the gas-phase dissociative electron attachment e⁻ + TaCl4(NHMe) → TaCl4 + NHMe⁻ was studied in ωB97M-V//ωB97X-D3(BJ) (remark: not checked against measurements), where its minimum energy thermochemically required for the reaction at 0 K equals 2.97 eV.

the gas-phase ion-pair formation e⁻ + HiPr-fmd → CH3CHNCHNHCH(CH3)2⁺ + CH3⁻ + e⁻ (parent molecule: N,N'-diisopropylformamidine) was studied in PBE0-D3(BJ)//ωB97X-D3(BJ) (remark: not checked against measurements), where its minimum energy thermochemically required for the reaction at 0 K equals 8.73 eV.

Within r2SCAN ΔSCF on r2SCAN+rVV10 geometries, a surface Zr atom (bonded to H and 6 O; 0.8 Å below the adsorbate-free surface's top heavy atom) beside reacted SiH4 (split into SiH3 (on O) and H (on Zr)) on pristine monoclinic ZrO2(-111) (coverage 0.75 per nm²) (remark: its lab check passed, but had no case like this; other products may be lower; less sure for a transition metal in a compound) is found to have a ΔE_B(Zr 3d5/2) relative to the substrate line of -0.53 eV, an initial-state contribution to the substrate-referenced zirconium 3d5/2 binding-energy shift of -0.58 eV and a Zr 3d5/2 final-state shift vs. the substrate line of 0.05 eV.

complex formation in water (C2H4NO2⁻ + [Fe(H2O)6]³⁺ ⇌ [Fe(C2H4NO2)(H2O)4]²⁺ + 2 H2O) (ligand, in any protonation state: acetohydroxamate) was studied in ωB97M-V/C-PCM//B3LYP-D4 with no outer waters (remark: the same calculation in ωB97M-V/SMD missed its lab check), where its log10 of the stability constant at 25 °C equals 41.3.

Within r2SCAN+rVV10, a free-standing (101) film of 8 cation layers cut from polar orthorhombic (Pca21) Hf0.5Zr0.5O2 (polar axis c, Hf and Zr in alternate planes, with 2 × (O replaced by 2 F) on each face per 37 Å² cell) (remark: not checked against measurements) is found to have a total energy of the corresponding bulk phase relative to the bulk m-phase (P21/c) of 38.7 meV per cation.

Within PBEsol (partly with r2SCAN force constants) + T-matrix and Boltzmann transport, Li on a lattice site (Li_Ge) in Ge (germanium) (charge -3, Li relaxed off the site, like an interstitial beside a vacancy, no free-carrier scattering) (remark: the same calculation in r2SCAN missed its lab check on dopants that give free carriers; rough, as its electronic state depends on the k-points; the host's gap nearly or wholly closes in this functional; rough, as a distortion around the defect is nearly unstable; the force constants are rough; sensitive to a small gap between the defect's levels) is found to have a defect concentration for a 10% reduction in lattice thermal conductivity at room temperature of 2.9e+18 per cm³ and a defect concentration for a 50% reduction in lattice thermal conductivity at room temperature of 4.4e+19 per cm³.

MoO2Cl2 adsorbed on a full inhibitor layer of aniline (bound by aniline + OH* → C6H6N* + H2O; 4.5 per nm²) on amorphous Al2O3 with 7.2 OH/nm² (1.11 nm² cell) was studied in HSE06-D3(BJ)//r2SCAN+rVV10 (remark: not checked against measurements; one patch of a glass that a learned potential made; the slab has a lower form), where its E_ads of the molecule (negative = bound) equals -0.38 eV.

Within RPBE on r2SCAN geometries, substitutional rhodium on an tungsten site in a-W2C (mean over sites) (remark: not checked against measurements; a learned potential made the glass) is found to have a ΔE_sub, reference: bulk Rh, bulk W of -0.06 eV.

Within RPBE//r2SCAN+rVV10, the reaction N-H* + HfBr4 → N-HfBr3* + HBr (first ligand exchange) on β-Si3N4(0001), surface coverage 6.0 NH2 nm⁻² and 6.0 NH nm⁻² (1.50 nm² cell) (remark: not checked against measurements) is found to have a reaction energy with both reactants and products at infinite separation of 1.04 eV, a reaction energy at the most stable site found, from separated reactants to separated products of 0.62 eV, an E(adsorbed products) − E(separated reactants), before desorption of 1.13 eV and an E_des of the gaseous product of -0.09 eV.

the gas-phase dissociation GeH2(iPr) → GeH(iPr) + H was studied in ωB97M-V//ωB97X-D3(BJ) (remark: not checked against measurements), where its energy required to break the bond at T = 0 K equals 2.34 eV.

Within ωB97M-V//ωB97X-D3(BJ), the gas-phase dissociation ZrCl3(OPh)⁻ → ZrCl2(OPh) + Cl⁻ (remark: not checked against measurements) is found to have a 0 K dissociation energy of 2.74 eV.

the reaction CH3CH* → CH2CH* + H* on Si-terminated MnP-type RhSi(011) (axes b < a < c) was studied in rev-vdW-DF2 (remark: not checked against measurements), where its ΔE_rxn (species adsorbed separately) equals 0.25 eV.

Within r2SCAN meta-GGA, a Ge atom occupying a Si lattice site (Ge_Si) in α-quartz silica (in its lowest form at each charge) (remark: not checked against measurements) is found to have a relaxation volume of the defect with charge 0 of 2.3 Å^3, a dE_f/dε for biaxial strain in the (001) plane, tension positive, q = 0 of -7 meV/%, a strain sensitivity of the defect formation energy under [100] uniaxial tensile stress, signed minimum over orientations (q = 0) of -5 meV/% and a highest slope of formation energy vs. tensile strain among defect orientations, uniaxial stress along [100], charge 0 of 2 meV/%.

Si on In's site in zinc-blende InP in F-43m (charge +1, no free-carrier scattering, 1e20 defects/cm³) was studied in PBEsol (partly with r2SCAN force constants) + T-matrix and Boltzmann transport (remark: the same calculation in r2SCAN missed its lab check on dopants that give free carriers; the defect's scattering is probably a little low), where its κ_lat at room temperature with the defect modeled as a pure force-constant perturbation equals 32.3 W/(m·K).

Within scalar-relativistic ωB97M-V, a neutral F atom interacting with a neutral Rh atom in vacuum (lowest electronic state found, relative to the separate atoms) (remark: not checked against measurements) is found to have an interaction potential at an internuclear distance of 0.5 Å of 804.3 eV, an interaction potential at an internuclear distance of 0.6 Å of 431.5 eV, an interaction potential at an internuclear distance of 0.7 Å of 239.4 eV, an interaction potential at an internuclear distance of 0.8 Å of 139.2 eV, an interaction potential at an internuclear distance of 0.9 Å of 83.33 eV and an interaction potential at an internuclear distance of 1 Å of 49.81 eV.

Within r2SCAN-D4//ωB97X-D3(BJ), O atom loss from gaseous PbOCl2 to form PbCl2 (remark: not checked against measurements) is found to have an energy required to break the bond at T = 0 K of 1.08 eV.

The band of the umbrella of CH3 bonded to C (3 modes per cell) at the reacting site after the step Si-H* + Hf(NEtMe)4 → Si-Hf(NEtMe)3* + HNEtMe on Si(111) slab with a single H atom adsorbed on every top-layer atom (1.2 nm² cell) was studied in GGA-PBEsol (remark: the product may have lower forms), where its harmonic vibrational frequency (intensity-weighted average) equals 1324 cm⁻¹.

Within ωB97M-V//ωB97X-D3(BJ), gaseous RhCl(NH2) (name: amidochlororhodium) (remark: a ground state's spin is unsure) is found to have an E(cation//cation) − E(cation//neutral) of -0.22 eV and an anion energy change on optimisation from the neutral molecule's geometry of -0.53 eV.

L21 SnNi2Mg was studied in r2SCAN meta-GGA (remark: not checked against measurements), where its S_F, summed over both spins equals 37.2 Å⁻², its mean Fermi velocity v_F equals 7.16 ×10⁵ m/s and its electronic density of states at the Fermi energy, N(E_F) equals 0.472 states/(eV atom).

Ag on Se's site in free-standing monolayer 2H-WSe2 was studied in r2SCAN+rVV10 + SOC (remark: such values missed their lab check), where its trap level E_t − E_v (1+/0) equals 0.32 eV, its trap depth E_c − E_t (1+/0) equals 1.09 eV, its (+1/0) charge transition level relative to the vacuum level equals -4.77 eV, its trap level E_t − E_v (0/1-) equals 1.29 eV, its trap depth E_c − E_t (0/1-) equals 0.12 eV and its (0/-1) charge transition level relative to the vacuum level equals -3.80 eV.

a V_O–2H complex in amorphous InGaZnO4 (quench rate 3 K/ps) (mean over sites) was studied in HSE06 (relaxed in HSE06) + transition-state theory with r2SCAN prefactors (remark: a learned potential made the glass; not checked against measurements; in r2SCAN it would probably ionise first at some sites), where its common logarithm of the lowest-barrier rate per second for one of two metal-bound H moving to form a hydroxyl, the other H staying on metal, q = 0, 100 °C equals -4.2, its common logarithm of the lowest-barrier rate per second for one of two metal-bound H moving to form a hydroxyl, the other H staying on metal, q = 0, 250 °C equals 0.6 and its common logarithm of the lowest-barrier rate per second for one of two metal-bound H moving to form a hydroxyl, the other H staying on metal, q = 0, 400 °C equals 3.4.

Within scalar-relativistic r2SCAN, a neutral Zn atom interacting with a neutral Zr atom in vacuum (lowest electronic state found, positive if the Zr end is positive) is found to have a μ at 1.3 Å separation of 4.45 D, a μ at 1.4 Å separation of 3.33 D, a μ at 1.5 Å separation of 2.41 D, a μ at 1.6 Å separation of 2.38 D, a μ at 1.8 Å separation of 1.99 D and a μ at 2 Å separation of 1.38 D.

The reaction AlMe2(OiPr) → AlMe(OiPr)* + Me* (AlMe2(OiPr) = isopropoxodimethylaluminium) at a full inhibitor layer of acetylacetone (enol) (bound by Hacac → C5H7O2* + ½ H2; 2.5 per nm²), less one molecule per cell, on bare ruthenium(0001) (1.57 nm² cell) was studied in optB88-vdW//r2SCAN+rVV10 (remark: not checked against measurements; other bonds change too), where its reaction energy with the products still adsorbed, referenced to the separated reactants equals -2.65 eV.

A Mg atom occupying a Si lattice site (Mg_Si) in 3C-silicon carbide in F-43m (charge -2, no free-carrier scattering, 1e20 defects/cm³) was studied in r2SCAN + T-matrix and Boltzmann transport (remark: this method missed its lab check on dopants that give free carriers), where its mean phonon-defect scattering rate τ⁻¹ at 2 THz from the mass perturbation V_M alone equals 0.0012 ns⁻¹, its mean phonon-defect scattering rate τ⁻¹ at 3 THz from the mass perturbation V_M alone equals 0.0064 ns⁻¹, its mean phonon-defect scattering rate τ⁻¹ at 4 THz from the mass perturbation V_M alone equals 0.022 ns⁻¹, its mean phonon-defect scattering rate τ⁻¹ at 6 THz from the mass perturbation V_M alone equals 0.14 ns⁻¹, its mean phonon-defect scattering rate τ⁻¹ at 8 THz from the mass perturbation V_M alone equals 0.76 ns⁻¹ and its mean phonon-defect scattering rate τ⁻¹ at 12 THz from the mass perturbation V_M alone equals 4.9 ns⁻¹.